Computed values

clean Ir(111), surface Ir atom (bonded to 9 Ir, and to O of the adsorbate; level with the adsorbate-free surface's top heavy atom) beside intact adsorbed COS, coverage 0.98 per nm² by r2SCAN+rVV10 (remark: at best metastable, as a reacted form is lower) -> shortest Ir–Ir bond length 2.64 Å, longest Ir–Ir bond 2.79 Å, d(Ir–O_ads) 2.26 Å